* ZnZrNi2 in P4/mmm: HSE06 (remark: without LO-TO splitting) highest zone-center phonon 223 cm⁻¹
* IrNiCu in I4mm: PBEsol volume 12.1 Å³ per atom
* TiRh4Zn2Al in P4/mmm: r2SCAN lattice constant a 4.231 Å, lattice constant c 6.034 Å, density 9.488 g/cm³, mean distance to the nearest neighbour 2.591 Å
* Nb2TiSiC4 in P3m1: vdW-DF3-opt1 volume 12.9 Å³ per atom
* Au2ZnSnSeTe3 in Cm: PBEsol volume 29.5 Å³ per atom
* In7As2Sb5 in R3m: MACE-MPA-0+D3(BJ) (machine-learned potential) bulk modulus 47 GPa
* MgIr3 in Imm2, pressure: 12 GPa: r2SCAN longest distance from Ir to its first shell of neighbours 2.767 Å, change in volume -3.958 %
* GaBr in C2/m: rVV10 (remark: doubtful: differences from other cells or methods may come from unequal k-meshes, smearings or other settings; without LO-TO splitting) highest zone-center phonon 297 cm⁻¹
* TaNb2N in C2/m: r2SCAN density 10.63 g/cm³, mean distance to the nearest neighbour 2.133 Å, lattice constant a 8.788 Å, lattice constant b 4.546 Å, lattice constant c 3.016 Å, β of the conventional cell 99.13 °
* HfScTi2P2 in P4mm: PBEsol+DMFT largest lasting moment of a d shell in the paramagnet 0.187 μB, largest instantaneous moment of a d shell 1.646 μB, mass enhancement of the quasiparticles 1.171
* Ag2Al2STeSe2 in C2, -1% biaxial strain parallel to (001): PBEsol (remark: doubtful) static dielectric constant 9.8
* HfNb3 in Fm-3m: MACE-MPA-0 (machine-learned potential) formation energy 0.07 eV per atom
* CaAg3Ga2 in Cmmm, +1% biaxial strain parallel to (001): MACE-MPA-0 (machine-learned potential) volume 20.5 Å³ per atom
* β-cristobalite SiO2 in I-42d, [110], [001] shear strain component = +1.5%: N12 lowest optical phonon at the zone centre (negative if imaginary) 70.44 cm⁻¹
* Nb5Mo3 in P4/mmm: r2SCAN+SOC volume 17.0 Å³ per atom
* PbCd2S3 in Imm2, +3% strain applied along the [001] axis: r2SCAN lowest optical phonon at the zone centre (negative if imaginary) 24.78 cm⁻¹, mean electronic relative permittivity 5.829, long-wavelength refractive index (mean over directions) 2.414
* InBNAs in R3m: PBEsol volume 14.8 Å³ per atom
* Pt5InGa in P4/mmm: PBEsol (remark: without LO-TO splitting) highest zone-center phonon 248 cm⁻¹
* Mg2ScSn in P4/mmm, at 6 GPa: PET-OMAD-S (machine-learned potential) (remark: without LO-TO splitting) highest zone-center phonon 303 cm⁻¹
* rhombohedral perovskite LaCuO3, +1.2% strain applied along the [11-20] axis: HSE06 (remark: doubtful: it relaxed to a cell whose proportions differ from the given one's by over 8%) computed smallest direct gap 0.777 eV, energy relative to the unstrained cell -41.06 meV/atom, uniaxial stress, positive in tension -2.371 GPa
* Pb2Sn2SeSTe2 in Pm: r2SCAN+rVV10+SOC volume 29.7 Å³ per atom
* CsYBiH in P3m1: LDA volume 34.7 Å³ per atom
* TiRhIrIn in F-43m: PBEsol formation energy -0.58 eV per atom
* ordered TiS1.5Te0.5 in Pmn2_1: rev-vdW-DF2 density of states within about 0.4 eV of the Fermi level 0.395 states/eV per atom